Simulation summary

| Compound | Space group | Theory | Tuned percentage of short-range HF exchange [%] | Wannier function spread (tuning orbital) [Å²] |
|---|---|---|---|---|
| orthorhombic BeCsF$_3$ | Cmc2$_1$ | an optimally tuned hybrid (PBE-based) | 46.5 | 1.12 |
| orthorhombic HgYCsO$_3$ | Cmcm | an optimally tuned hybrid (PBE-based) | 19.9 | 2.07 |
| cubic perovskite SrGeO$_3$ | - | an optimally tuned hybrid (PBE-based) | 26.8 | 1.08 |
| sphalerite ZnTe | - | an optimally tuned hybrid (PBE-based) | 30.9 | 3.67 |
| rhombohedral Ba$_2$Li$_2$TeO$_6$ | R$\bar{3}$m | an optimally tuned hybrid (PBE-based) | 26.4 | 1.60 |
| rhombohedral AgYTe$_2$ | R$\bar{3}$m | an optimally tuned hybrid (PBE-based) | 29.8 | 3.29 |
| monoclinic AlCdGeN$_3$ | Cc | an optimally tuned hybrid (PBE-based) | 20.7 | 1.60 |
| orthorhombic BaMo$_2$O$_{11}$Se$_2$ | Cmc2$_1$ | an optimally tuned hybrid (PBE-based) | 26.4 | 0.98 |
| CaZrTeO6 | P312 | an optimally tuned hybrid (PBE-based) | 26.2 | 1.50 |
| hexagonal MoLiKO$_4$ | P6$_3$ | an optimally tuned hybrid (PBE-based) | 29.5 | 3.03 |
| rhombohedral Th$_2$LaO$_4$N | R3m | an optimally tuned hybrid (PBE-based) | 14.1 | 6.08 |
| CsPbBr3 | Pmmn | an optimally tuned hybrid (PBE-based) | 46.5 | 1.94 |
| orthorhombic Pb$_4$AuCs$_3$ | Pmmn | an optimally tuned hybrid (PBE-based) | 27.9 | 7.68 |
| Cs2ZrF6 | P63mc | an optimally tuned hybrid (PBE-based) | 42.0 | 1.25 |
| chalcopyrite AlCuSe$_2$ | - | an optimally tuned hybrid (PBE-based) | 27.4 | 3.28 |
| orthorhombic PdCs$_2$As$_2$ | Cmcm | an optimally tuned hybrid (PBE-based) | 20.2 | 4.00 |